formula; space group; functional; result
Mg₅RhPt₆; #71; r2SCAN; density of states at the Fermi level 0.37 per eV per atom
Cu2Au5Al; Pbam; r2SCAN; "elastic tensor component C44 42.3 GPa; elastic tensor component C55 39.2 GPa; elastic tensor component C66 16.9 GPa"